First-principles data

When a neutral S-on-Se antisite in Pb4S3Se [Fmm2] (32-atom cell, from the pure elements) is calculated with r2SCAN meta-GGA (remark: doubtful: it includes the strain energy of another functional's geometry), the energy of formation is -0.13 eV.